the aqueous conversion of [TeO2(C2H3O2)(OH)3]²⁻ (octahedral, singlet, ligand bound by 1 carboxyl O) to [TeO3(C2H3O2)(OH)]²⁻ (trigonal bipyramidal, singlet, ligand bound by 1 carboxyl O), balanced by liquid water; ligand, in any protonation state: acetate by ωB97M-V/SMD//B3LYP-D4 with no outer waters (remark: not checked against measurements) => change in standard Gibbs free energy at 25 °C 8.1 kJ mol⁻¹
gaseous Hf(OEt)3, name: triethoxohafnium by G0W0@ωB97X-D3(BJ)//ωB97X-D3(BJ) (remark: not checked against measurements) => electron binding energy of occupied level 7, numbered downward from the highest with degenerate levels taken together 13.6 eV, electron binding energy of occupied level 8, numbered downward from the highest with degenerate levels taken together 14.2 eV, electron binding energy of occupied level 9, numbered downward from the highest with degenerate levels taken together 14.4 eV, electron binding energy of occupied level 10, numbered downward from the highest with degenerate levels taken together 15.5 eV, electron binding energy of occupied level 11, numbered downward from the highest with degenerate levels taken together 15.7 eV, electron binding energy of occupied level 12, numbered downward from the highest with degenerate levels taken together 16.0 eV
amorphous Ga-Zn oxide (Ga:Zn = 5:1), O atom (bonded to 3 Ga and 1 Zn; 3.99 Å from the defect) at an O vacancy holding one H (charge +1; as H on metal; the missing O was bonded to 3 Ga; nearest metals Ga at 1.7 Å, Ga at 2.7 Å, Ga at 2.8 Å, Ga at 3.1 Å and Ga at 3.4 Å) by LAK on r2SCAN geometries (remark: such values missed their lab check; a learned potential made the glass) => oxygen-17 quadrupolar coupling C_Q -2.56 MHz
polar orthorhombic HfO₂ [Pca2₁], F incorporated on the O sublattice next to Y incorporated on the Hf sublattice, charge -1, spin 1/2, on the O site with 3 Hf at a mean 2.10 Å, about C1 symmetry, nucleus: Y with 7 O at 2.14 to 2.91 Å and 1 F at 2.36 Å, part of the defect, 3.88 Å from the atom with the most spin by DD-PBE0 on HSE06 geometries (remark: hardly checked against measurements for such a metal; this charge is never the stable one; the electron may be partly the host's own; the isotropic part lacks core polarization) => isotropic part of the ⁸⁹Y hyperfine tensor -0.28 MHz, Y-89 axial HFCC b (A∥ = a_iso + 2b) -0.10 MHz
one S atom on free-standing pristine monolayer 1H-WSe2, where it lands by r2SCAN+rVV10 => guest–midplane distance 3.65 Å, QTAIM charge of S -0.40 e, on-site magnetic moment of S within the PAW radius 0.00 μ_B, d_min(guest S–sheet Se) 2.08 Å, maximum atomic displacement in the sheet 0.11 Å, net spin moment 0.00 μ_B
hydroxylated (101) face of α-cristobalite SiO₂ with 4.9 OH nm⁻² present as single silanols, band of the symmetric C-H stretch of CH3 bonded to N (mixed with the C-H stretch of CH3 bonded to N; 6 modes per cell) at the reacting site after the step Hf-O-H* + Hf(NMe2)4 → Hf-O-Hf(NMe2)3* + HNMe2 (earlier: HfCl4 binds at O-H and loses Cl as HCl, then H2O replaces the grafted group's Cl with OH, releasing HCl (three times)), 1.6 nm² cell by rev-vdW-DF2 (remark: the product may have lower forms) => average length of the bonds undergoing the stretching vibration 1.110 Å
bond scission Si₃H₈* → SiH₃SiHSiH₃* + H* on Ru/Si-terminated CsCl-structure RuSi(110) bearing 3.1 coadsorbed PF₃ per nm², 0.97 nm² cell by harmonic transition-state theory on r2SCAN+rVV10//rev-vdW-DF2 (remark: the same calculation in rev-vdW-DF2 missed its lab check on clean surfaces' barriers) => decadic logarithm of the reactive sticking coefficient at 300 °C in the absence of blocking by the layer 0.0
ordered In₀.₂₅Al₀.₇₅As [P4̄3m], W incorporated on the Al sublattice, an ordered alloy by DD-RSH-CAM => E_ZPL (hole capture, initial charge 0) 1.16 eV, lattice relaxation energy for hole capture by the 0 charge state 0.18 eV, mean energy of the phonons coupled to hole capture by a centre of charge 0 29 meV, lower bound on the HR factor for hole capture at charge 0 6.2, classical energy barrier for hole capture by multiphonon emission at charge 0 1.31 eV, emission maximum assuming radiative hole capture by a center of charge 0 0.98 eV
theta-Al2O3 [C2/m], interstitial H next to interstitial H, charge -1, spin 1/2, about C1 symmetry, nucleus: H with 1 O at 1.50 Å, part of the defect and with the most spin by PBEsol on HSE06 geometries (remark: this charge is never the stable one) => isotropic ¹H HFCC a_iso 759 MHz, ¹H anisotropic hyperfine constant b (A∥ = a + 2b) 9.18 MHz, atomic spin population (Voronoi partitioning) 0.478 electrons
hexagonal La₂O₃, Al incorporated on the La sublattice next to Y incorporated on the La sublattice, charge -1, spin 1/2, about Cs symmetry, nucleus: La with 7 O at 2.41 to 2.94 Å, 3.64 Å from the atom with the most spin, mean of 2 alike by HSE (remark: the isotropic part lacks core polarization) => ¹³⁹La A-tensor principal component (smallest in magnitude) 7.32 MHz, ¹³⁹La A-tensor principal component (intermediate in magnitude) 7.65 MHz, eigenvalue of the ¹³⁹La hyperfine interaction tensor with the largest absolute value 31.7 MHz
the gas-phase ion-pair formation e⁻ + Cr(CO)4(PF3) → Cr(CO)4⁺ + PF3⁻ + e⁻ by ωB97M-V//ωB97X-D3(BJ) (remark: not checked against measurements; far from the other functionals; a ground state's spin is unsure) => thermodynamic threshold (T = 0 K) 8.11 eV
TiB₂ [P6/mmm], Rh incorporated on the B sublattice by r²SCAN => q_Bader(Rh) -1.42 e, μ(Rh) 0 μ_B, Ω_rel 16.2 Å3, minimum Rh-B distance 1.96 Å, minimum Rh-Ti distance 2.48 Å
bixbyite Y₂O₃, Ge incorporated on the Y sublattice next to N incorporated on the O sublattice, charge +3, spin 1/2, on the Y site with 6 O at a mean 2.28 Å, about C1 symmetry, nucleus: O with 1 N at 1.35 Å and 3 Y at 2.42 to 2.69 Å, 1.35 Å from the atom with the most spin by r2SCAN on HSE06 geometries (remark: in a test radical the isotropic part was over 25% off the all-electron value) => ¹⁷O A_iso -38.4 MHz, ¹⁷O dipolar hyperfine coupling T (A∥ = a_iso + 2T) -41.2 MHz
TiO₂ [P4₂/mnm], cleavage along the (001) plane, rutile-type structure, cut between atomic planes 1.48 Å apart, with Ti and O outermost on both sides by r²SCAN => rigid decohesion energy at an opening of 1.05 Å 3.388 J m-2, rigid decohesion energy at an opening of 1.4 Å 4.177 J m-2, rigid decohesion energy at an opening of 1.9 Å 4.835 J m-2, rigid decohesion energy at an opening of 2.6 Å 5.245 J m-2, rigid decohesion energy at an opening of 3.6 Å 5.427 J m-2, ideal work of separation (rigid, fully separated) 5.479 J m-2
a-SiOₓ (x = 1.75, Si₄₀O₇₀ model), one triplet O2 molecule, at one cell's bottleneck, in a ring of 7 Si and 6 O atoms, centred 2.34 Å from the nearest atom of the undisturbed glass, closest contact O to O 2.63 Å, at the transition state by r2SCAN+rVV10 (remark: the glass is a bond-switching model; the search can miss sites where the gas takes an electron or reacts) => largest harmonic wavenumber of the guest species with the host immobilized 1620 1/cm, 2nd highest guest harmonic frequency in the frozen-host approximation 240 1/cm, harmonic wavenumber ν̃ of the 3rd highest guest mode in a rigid glass matrix 210 1/cm, 4th highest harmonic frequency from the guest-only partial Hessian 150 1/cm, 5th highest harmonic frequency from the guest-only partial Hessian 110 1/cm
bare Ru(0001), band of the symmetric C-H stretch of CH3 bonded to three Ru (one mode per cell) at the reacting site before the step Me* → CH2* + H* (earlier: Me is adsorbed alone), 1.0 nm² cell by GGA-PBEsol (remark: not checked against measurements) => IIR per cell (E ⊥ surface) 0.2 km/mol
galena (PbS), As incorporated on the Pb sublattice by DD-RSH-CAM => shortest As–S bond length, q = +1 2.29 Å, Δr(As) from the lattice site, q = +1 0.47 Å
wurtzite AlN [P63mc], Sc on Al's site next to a vacancy of N, charge 0, spin 1/2, about Cs symmetry, nucleus: N with 4 Al at 1.89 to 1.92 Å, 3.58 Å from the atom with the most spin, mean of 2 alike by r2SCAN on HSE06 geometries (remark: in a test radical the isotropic part was over 25% off the all-electron value) => isotropic part of the nitrogen-14 hyperfine tensor 5.93 MHz, ¹⁴N anisotropic hyperfine constant b (A∥ = a + 2b) 0.71 MHz
SiH₃N(CH₃)₂* → N(CH₃)₂* + SiH₃* step on a mixed Co/Si-terminated CoSi(100) slab carrying 1.9 co-adsorbed Cp per nm², 1.56 nm² cell by harmonic transition-state theory on optB88-vdW//rev-vdW-DF2 (remark: the same calculation in rev-vdW-DF2 missed its lab check on clean surfaces' barriers; it may split as it lands; may be too fast, as any rise to the separated fragments isn't counted) => log10 of the forward rate constant in s⁻¹ at 200 °C 2.0, log10 of the forward rate constant in s⁻¹ at 300 °C 4.0, log10 of the forward rate constant in s⁻¹ at 400 °C 5.4
amorphous oxide of In and Ga in the atomic ratio 2:1, In atom (bonded to 7 O; 3.79 Å from the defect) at an O vacancy holding two H (charge 0; as two H on metals; the missing O was bonded to 2 In and 2 Ga; nearest metals In at 1.9 Å, Ga at 2.1 Å, In at 2.1 Å, Ga at 2.9 Å and Ga at 3.4 Å) by HSE06 on r2SCAN geometries (remark: such values missed their lab check, which had only other elements; a learned potential made the glass; includes a lasting rearrangement of the glass) => QCC C_Q for In-115 -214 MHz
2H-MoSe₂, K incorporated on the Mo sublattice, in the growth that favours it most, with chemical potentials relative to the elements of -2.33 eV for K and -2.17 eV for Mo by r2SCAN+rVV10 with HSE06 band edges (remark: not converged with the cell's size; not checked against measurements) => formation energy E_f of the defect with charge +1 for a Fermi level at the top of the valence band 6.45 eV
tetragonal (P42/nmc) ZrO₂:Al with Al at a cation-site fraction of 12.5% and compensating V_O at an O-site fraction of 3.12%, clamped to the polar phase's (111) plane at +2% biaxial strain, in its own lowest orientation, one quasi-random Zr28Al4O62 cell by r2SCAN+rVV10 (remark: not checked against measurements; the tetragonal cell is distorted, and is tetragonal only on average) => direction-averaged optical permittivity 4.79
amorphous form of In₂O₃, O atom (bonded to 3 In; 2.75 Å from the defect) at interstitial H (charge -1; as a hydroxyl; nearest metals In at 2.5 Å, In at 2.6 Å, In at 2.8 Å, In at 2.9 Å and In at 3.0 Å) by r²SCAN (remark: such values missed their lab check; a learned potential made the glass; it may ionize in a larger cell; metals trap two of the electrons, and in HSE06 such forms are almost never as stable as charge +1; includes a lasting rearrangement of the glass) => oxygen-17 quadrupolar coupling C_Q 5.33 MHz, electric field gradient asymmetry parameter 0.28
single W atom inserted into an amorphous SiCN:H network with 39 at.% H, charge +3, mean over cells' lowest sites by r²SCAN (remark: the glass is a bond-switching model) => QTAIM charge of W 1.72 e, net magnetic moment (spin) 1.5 μ_B